At the LAK level, orthorhombic ordered Sn0.5Ge0.5S2 (space group No. 65) shows an average DOS within approximately ±0.2 eV of the Fermi level of 0.059 states/eV per atom.
According to PBE+D3(BJ), hexagonal TaMoSe4 (space group No. 187) (-2.25% biaxial strain in (0001), no Poisson relaxation) has a mean distance to the closest neighbouring atom of 2.546 angstrom, a distance from tantalum to the closest atom in its first coordination shell of 2.566 angstrom and a longest Ta bond length in the first coordination shell of 2.566 angstrom.